Simulation summary

## Y2Si2O7 (space group P21/m), +2.25% shear strain between [001] and [010]
PBEsol results
electron effective mass m*: 0.47 m_e

## MgAl2GeO6 (space group P-3m1)
r²SCAN+D3(BJ) results
electron effective mass m*: 0.45 m_e

## Zn2GaBiO6 (space group R3)
HSE06 results
electron effective mass m*: 0.23 m_e

## CsRb2CoO4 (space group I-4m2)
PBEsol results
remark: doubtful
electron effective mass m*: 2.68 m_e

## BaGe3O4 (space group P-62c), +0.8% equibiaxial strain in (10-10)
PBEsol results
electron effective mass m*: 0.49 m_e

## GaLuO3 (space group Cmcm)
AM05 results
electron effective mass m*: 0.31 m_e

## ordered Ba0.5Sr0.5Cl2 (space group P4/mmm), +2.4% biaxial (110) strain at constant perpendicular cell length
mBJ results
remark: doubtful
electron effective mass m*: 1.05 m_e

## GeSnS2Se2 (space group Cm)
vdW-DF results
remark: doubtful
electron effective mass m*: 0.35 m_e

## NaAu3ZrTe4 (space group P-42m)
r²SCAN+SOC results
electron effective mass m*: 0.44 m_e

## ScSb3Se4Te2 (space group Cm), -3% uniaxial strain along [010]
mTASK results
remark: doubtful
electron effective mass m*: 0.49 m_e

## BaSr2Ti3O9 (space group P-3m1), +2.4% equibiaxial strain in (0001)
mBJ results
electron effective mass m*: 0.82 m_e

## SnHg2Be3Se6 (space group C2)
r2SCAN results
electron effective mass m*: 0.52 m_e